Compound; Symmetry; Case; Functional; Remark; Result; observed
TaMo3S8; Imm2; Sb substituting for S (site 1 of 4), 12.5% Sb; PBE+D3(BJ); -; "lattice constant a 3.179 Å; lattice constant b 24.63 Å; lattice constant c 5.566 Å; mean distance from the doped site to its 3 nearest neighbours 2.836 Å; change in volume per atom 3.345 %"; -
PtIrGeSi; P21/m, no. 11; -; DFT (PBEsol); -; "lattice constant a 5.452 Å; lattice constant b 3.614 Å; lattice constant c 6.165 Å; density 13.34 g/cm³; mean distance to the nearest neighbour 2.425 Å; β of the conventional cell 90.60 °"; -
ordered SnS0.5Se0.5(11-20) surface; R-3m, no. 166; 6.3-Å-thick slab; DFT (PBEsol); doubtful: it includes the strain energy of another functional's geometry; surface energy 0.57 J/m²; -
Rh3LaB2; P6/mmm, no. 191; neutral boron-site vacancy (V_B), vs. pure elements, 36 atoms/cell; DFT (PBEsol); -; formation energy 0.97 eV; -
ordered Al0.75In0.25Sb; P-43m, no. 215; -; DFT (r2SCAN); -; volume 30.8 Å³ per atom; -
Hf2CH; R-3m, no. 166; phosphorus incorporated on the carbon sublattice (P_C), site fraction 1/7; DFT (PBE); doubtful: it includes the strain energy of another functional's geometry; substitution energy 0.57 eV; -
inverse perovskite Ba3PbO; Pm-3m; -; PBE+D3(BJ); -; formation energy -1.45 eV per atom; -
MnP-type nickel germanide(100) surface; -; 5.4-Å-thick slab; DFT (PBE); -; "mean distance to the nearest neighbour 2.360 Å; distance between the film's outermost nuclei 4.864 Å; shortest distance between two atoms 2.318 Å"; -
Ru3TaTi2; P4/mmm, no. 123; neutral tantalum on the titanium site (Ta_Ti), vs. pure elements, 24 atoms/cell; DFT-LDA; -; formation energy 1.03 eV; -
Ga2In2As3P; Fmm2, no. 42; -; DFT (PBEsol); -; "density 5.264 g/cm³; mean distance to the nearest neighbour 2.460 Å; lattice constant a 8.195 Å; lattice constant b 8.222 Å; lattice constant c 11.70 Å; mean distance from P to its 4 nearest neighbours 2.465 Å"; -
CoAgCu; I4mm; -; MACE-MPA-0 (machine-learned potential); -; "shear modulus (Hill average) 47.68 GPa; Young's modulus (Hill average) 126.3 GPa; elastic constant C11 209.7 GPa; elastic constant C12 60.49 GPa; elastic constant C13 101.4 GPa; elastic constant C33 139.7 GPa"; -
Zn3MgS3Te; Amm2, no. 38; -; DFT-LDA; -; mean electron effective mass 0.16 electron masses; -
Ti2CdMgO6; R3, no. 146; neutral titanium on the magnesium site (Ti_Mg), periodic cell with 40 atoms; DFT (PBEsol); -; "net spin moment of the cell 1.999 μB; largest spin moment on one atom 0.700 μB"; -
W2Hf2C3; R-3m, no. 166; chlorine incorporated on the carbon sublattice (Cl_C) (next to 3 Hf and 3 W), site fraction 1/12; PW91; -; density of states within about 0.4 eV of the Fermi level 0.477 states/eV per atom; -
Pt3TeSe5; P3m1, no. 156; -; r²SCAN+D3(BJ); -; "lattice constant a 3.792 Å; lattice constant c 15.44 Å"; -
Ti2NO(11-20) surface; R-3m, no. 166; 9.0-Å-thick slab; BLYP; -; work function 2.98 eV; -
chalcopyrite cadmium germanium arsenide; -; -; r²SCAN+D3(BJ)-ATM; -; formation energy -0.14 eV per atom; formation enthalpy = -64.8 kJ/mol
wurtzite magnesium oxide; -; -; DFT (PBEsol); -; "lattice constant a 3.301 Å; lattice constant c 5.016 Å"; -
Al2InB3As6; Cm; -; hybrid DFT (HSE06); -; calculated band gap 0.86 eV; -
Ti8C5; R-3m; neutral N interstitial, 26-atom cell; DFT (r2SCAN); -; largest shift of a host atom 0.099 Å; -
lanthanum yttrium sulfide; P3m1, no. 156; -; DFT (PBE); -; "lattice constant a 4.522 Å; lattice constant c 7.107 Å"; -
cadmium tin phosphide chalcopyrite(110) surface; -; 6.3-Å-thick slab; optB88-vdW; -; electron affinity 4.77 eV; CdSnP2 (chalcopyrite, I-42d): electron affinity = 4.41 eV
ZrTiSiGe; P21/m; (001) surface, 13.6 Å film; DFT (PBEsol); -; work function 2.89 eV; -
ordered WSi0.5Ge0.5; Pmm2, no. 25; neutral tungsten-site vacancy (V_W) (next to 2 Ge and 4 Si), periodic cell with 32 atoms; DFT (r2SCAN); -; density of states within about 0.4 eV of the Fermi level 0.435 states/eV per atom; -